With vdW-DF-cx, we obtain for ZrTi3Si4 (space group Cm) an electronic density of states near the Fermi level (within about 0.2 eV) of 0.382 states/eV per atom.
With HSE06 hybrid DFT, we obtain for ordered PbSi0.5Ge1.5 (space group Imm2) an electronic density of states near the Fermi level (within about 0.2 eV) of 0.163 states/eV per atom.
Calculations on BaCo2GeP (space group I4mm) with DFT (PBEsol) yield an electronic density of states near the Fermi level (within about 0.2 eV) of 0.527 states/eV per atom, an arithmetic mean of the Voigt and Reuss shear moduli of 53.12 GPa, a Young's modulus E in the Hill approximation of 132.3 GPa, a stiffness matrix element C11 of 165.2 GPa, a stiffness matrix element C12 of 53.13 GPa and a stiffness matrix element C13 of 62.00 GPa.
With r2SCAN+rVV10, we obtain for CuAgSn (space group P4/nmm) (lattice parameters set to CuInSn values) an electronic density of states near the Fermi level (within about 0.2 eV) of 0.411 states/eV per atom.
Calculations on Ti4PAsBiSb (space group P2/m) with HSE06 hybrid DFT yield an electronic density of states near the Fermi level (within about 0.2 eV) of 0.413 states/eV per atom.
Calculations on Nb2CrMn (space group Fm-3m) (-2% uniaxial deformation along [001]) with DFT (PBEsol) yield an electronic density of states near the Fermi level (within about 0.2 eV) of 0.793 states/eV per atom, a Fermi velocity averaged over the Fermi surface of 4.023 10⁵ m/s, an energy difference ΔE with respect to the unstrained lattice of 6.516 meV/atom and a uniaxial stress (+ tensile, − compressive) of -7.485 GPa.
With HSE06 hybrid DFT, we obtain for HfZrZnAg (space group P4mm) an electronic density of states near the Fermi level (within about 0.2 eV) of 0.267 states/eV per atom and a Fermi velocity averaged over the Fermi surface of 5.933 10⁵ m/s.
Calculations on SrPdCuZn (space group R3m) with optB88-vdW yield an electronic density of states near the Fermi level (within about 0.2 eV) of 0.422 states/eV per atom and a Fermi velocity averaged over the Fermi surface of 6.750 10⁵ m/s.